First-principles data

cubic HfMo$_2$O$_8$ [P2$_1$3, #198] | r²SCAN | energy of formation: -2.55 eV/atom
monoclinic As$_2$C$_6$Sn$_2$Ta$_2$Ti$_7$ [P2/m, #10] | GGA-PBEsol | energy of formation: -0.82 eV/atom